First-principles data

Task: estimate the r2SCAN result for TaCrIr₂ (I4/mmm, No. 139).
Answer: mean Bader charge (Ta) 1.56 e, mean Bader charge (Cr) 0.92 e and mean Bader charge (Ir) -1.24 e

Task: estimate the r2SCAN result for BaMg₂InGa (I4mm, No. 107).
Answer: quadrupole coupling size (Mg) 2.20 MHz, highest NQR line (Mg) 0.656 MHz, field gradient Vzz (Ga) 2.55 ×10²¹ V/m², field gradient's asymmetry (Ga) 0.00, quadrupole coupling size (Ga) 10.5 MHz and highest NQR line (Ga) 5.26 MHz

Task: estimate the r2SCAN+rVV10 shifted to the HSE06 gap result for K2TbPuTe4 (P2/m).
Answer: refractive index at long wavelengths 2.43, electronic permittivity 5.91, refractive index at 589 nm 2.75, birefringence at long wavelengths 0.214, birefringence at 589 nm 0.502 and onset of direct absorption at 1 per μm 2.02 eV

Q: What does r2SCAN give for Ba₂Ir₂In (C2/c, No. 15)?
A: The quadrupole coupling size (In) is 253 MHz and the highest NQR line (In) is 40.9 MHz.

Task: estimate the r2SCAN+rVV10 result for Np₂SnCl₈ (C2/m, No. 12).
Answer: hole mass within layers 6.1 m_e, hole density of states mass 9.5 m_e, effective density of valence states at 300 K 7.3e+20 per cm³, distance to the next valence band of its spin 0.00 eV and distance to the valence top of the other spin 1.31 eV

Q: What does r2SCAN+rVV10 give for Cs₂PoI₆ (Fm3̄m, No. 225)?
A: The distance to the next valence band is 0.00 eV.

Task: estimate the r2SCAN+U result for Y2MgCoO6 (R-3).
Answer: energy above hull 59 meV/atom and density 5.57 g/cm³

Task: estimate the r2SCAN result for La₂AgSi (Amm2, No. 38).
Answer: unscreened plasma energy of free electrons 2.23 eV, least unscreened plasma energy over polarisations 1.87 eV, lowest plasmon 12.03 eV, plasmonic quality −ε1/ε2 at 633 nm 0.01, sunlight absorbed by an opaque piece 48 % and daylight through a 10 nm film 29 %

Q: What does r2SCAN+rVV10 give for CaInAs (P4/nmm, No. 129)?
A: The mean Bader charge (Ca) is 1.43 e, the mean Bader charge (In) is 0.09 e and the mean Bader charge (As) is -1.52 e.

Task: estimate the r2SCAN result for CaRhPd₂Ga₄ (R3̄m, No. 166).
Answer: volume 17.5 Å³ per atom

Task: estimate the r2SCAN result for Ti₃CP (Cmcm, No. 63).
Answer: states at the Fermi level 0.45 per eV per atom

Q: What does r2SCAN give for TiAu (P4/mmm, No. 123)?
A: The states at the Fermi level is 0.75 per eV per atom.

Q: What does r2SCAN give for MnCoNiIn (F4̄3m, No. 216)?
A: The plasma frequency is 5.91 eV, the rms Fermi velocity is 7.61 ×10⁵ m/s, the resistivity times mean free path is 11.8 ×10⁻¹⁶ Ω m² and the spin polarisation of current is 86 %.

Task: estimate the r2SCAN+U+rVV10 result for Na₂TlMnCl₆ (R3, No. 146).
Answer: mean Bader charge (Na) 0.89 e, mean Bader charge (Tl) 1.05 e, mean Bader charge (Mn) 1.46 e and mean Bader charge (Cl) -0.71 e

Q: What does r2SCAN give for Ba₂Au₄In₃Sn (P4̄m2, No. 115)?
A: The permittivity at 633 nm (ε1) is -13 and the permittivity at 633 nm (ε2) is 16.

Task: estimate the r2SCAN result for HfPt₅Sb (P4/mmm, No. 123).
Answer: bulk modulus 195 GPa

Q: What does r2SCAN+rVV10 give for AuSbSe (Pc, No. 7)?
A: The computed least direct gap is 0.53 eV and the computed band gap with spin-orbit coupling is 0.37 eV.

Q: What does r2SCAN give for CuNb₂Te₄ (Pm, No. 6)?
A: The states at the Fermi level per eV per atom of its element (Cu 3d) is 0.16, the states at the Fermi level per eV per atom of its element (Nb 4d) is 0.93, the states at the Fermi level per eV per atom of its element (Te 5s) is 0.011 and the states at the Fermi level per eV per atom of its element (Te 5p) is 0.24.

Q: What does r2SCAN give for Ca₃CuIn₃Ge₂ (P6̄2m, No. 189)?
A: The reflectance (450 nm) is 54 %, the reflectance (550 nm) is 62 %, the reflectance (633 nm) is 59 % and the reflectance (650 nm) is 56 %.

Task: estimate the r2SCAN result for ScNi₃B₂ (Imma, No. 74).
Answer: elastic constant (C44) 115 GPa, elastic constant (C55) 143 GPa and elastic constant (C66) 90.9 GPa

Q: What does r2SCAN give for La₈CoRuPt₂ (P2/m, No. 10)?
A: The states at Fermi level with spin-orbit coupling is 0.78 per eV per atom and the cohesive energy with spin-orbit coupling is 4.79 eV/atom.

Q: What does r2SCAN+rVV10 give for LiCa₂AcSe₄ (P2/m, No. 10)?
A: The volume is 27.1 Å³ per atom.

Task: estimate the r2SCAN result for Mg₁₄ZrZn (P6̄m2, No. 187).
Answer: formation energy 0.02 eV per atom

Q: What does r2SCAN give for SrMgIn₂ (P4/mmm, No. 123)?
A: The quadrupole coupling size (Mg) is 0.997 MHz, the highest NQR line (Mg) is 0.299 MHz, the field gradient Vzz (In) is -7.46 ×10²¹ V/m², the field gradient's asymmetry (In) is 0.00, the quadrupole coupling size (In) is 139 MHz and the highest NQR line (In) is 23.2 MHz.

Task: estimate the r2SCAN+U result for BaV₂O₅ (Pmmn, No. 59).
Answer: hole mass (along a) 3.2 m_e and hole mass (along c) 30 m_e

Task: estimate the r2SCAN result for Ta2NbPt (P42/mmc).
Answer: interband ε2 (0.5 eV) 92, interband ε2 (0.75 eV) 69, interband ε2 (1 eV) 53, interband ε2 (1.25 eV) 44, interband ε2 (1.5 eV) 42 and interband ε2 (2 eV) 36

Task: estimate the HSE06 result for Na₃Ni₂HfO₆ (C2/m, No. 12).
Answer: computed band gap 0.42 eV

Task: estimate the r2SCAN result for CaV₂Ru₃ (P4/mmm, No. 123).
Answer: formation energy -0.18 eV per atom

Q: What does r2SCAN+rVV10 give for Ba₆Pt₂NBr₃ (C2/m, No. 12)?
A: The width of hyperbolic range is 0.00 eV and the mean interband ε2 from 800 to 2500 nm is 5.1.

Task: estimate the r2SCAN shifted to the HSE06 gap result for Fr₂Al₂Sb₂O₇ (P3̄m1, No. 164).
Answer: refractive index at 589 nm (across c) 1.84 and refractive index at 589 nm (along c) 1.78

Q: What does r2SCAN give for LuYO3 (P63/mmc)?
A: The gap slope with pressure is 11.7 meV/GPa, the computed gap slope with log volume is -1.76 eV, the computed least direct gap slope with log volume is -1.76 eV and the hydrostatic bulk modulus is 150 GPa.

Task: estimate the r2SCAN+rVV10 result for Lu₂O₂ICl (C2/m, No. 12).
Answer: nearest neighbours (Lu–O) 2.18 Å, nearest neighbours (Lu–Cl) 2.63 Å and nearest neighbours (Lu–I) 3.30 Å